G0W0 from HSE06 predicts that 1T-Lu$_2$CCl$_2$ (start: HSE06) has a least direct gap by G0W0 from HSE06 of 2.19 eV and an excess of the least direct gap over the band gap by G0W0 from HSE06 of 0.14 eV. DFT-PBE gives Ta$_3$B$_7$ (#12) a density of 10.89 g/cm³, a cohesive energy of 7.48 eV/atom and a states at Fermi level of 0.17 per eV per atom. DFT (r2SCAN) gives Li$_3$Ti$_2$O$_5$ (#12) (no spin) a calculated band gap of 0.00 eV. DFT-PBE predicts that Rb$_2$Pb$_2$S$_3$ (#199) has a density of 4.14 g/cm³, an energy above competing phases of -39 meV/atom and a cohesive energy of 3.16 eV/atom. r2SCAN+rVV10 gives Na$_2$Pd$_2$PtS$_4$ (#71) a volume of 18.2 Å³/atom. DFT (r2SCAN) predicts that YTiGe (P4/nmm) has a largest atomic moment of 0.75 μB, a magnetisation of 0.09 T, a size of the spin polarisation at Fermi level of 35 % and a lead of parallel spins over the best other order of 38 meV per magnetic atom. Measurements on SrH2 (Pnma) find a cohesive energy of 2.69 eV per atom. AFQMC on cohesion (with the RPA's size correction) gives strontium hydride (SrH$_2$) (#194) a cohesive energy by AFQMC of 2.71 eV per atom and a share of the cohesive energy that comes from correlation of 26 %. DFT-PBE predicts that TbPd5In4 (C2/m) has a volume of 18.7 Å³/atom.